Calculated properties

- ScZrZn2(010) surface (Cmcm, no. 63), film thickness 14.0 Å: PBEsol WF 4.02 eV
- tellurium(001) surface (Pm-3m, no. 221), film thickness 13.0 Å: HSE06 WF 4.98 eV; vs experiment: Te (P3121): work function 4.7 eV (contact potential)
- CaNiGa4(001) surface (Pmma, no. 51), film thickness 13.6 Å: r2SCAN WF 3.23 eV
- NiSn3(10-10) surface (P63/m, no. 176), film thickness 12.2 Å: LDA WF 4.47 eV
- CsCu5Se3(100) surface (Pmma, no. 51), film thickness 9.9 Å: PBEsol WF 4.13 eV
- ruthenium monosulfide (P4/nmm, no. 129), two-dimensional crystal, 4-layer slab: HSE06+D3(BJ) WF 4.90 eV
- Sc3IrGa2Al3(10-10) surface (P-62m, no. 189), film thickness 5.7 Å: PBEsol WF 3.57 eV
- Ru4CuAl5(101) surface (P4/mmm, no. 123), film thickness 11.8 Å: HSE06 WF 3.70 eV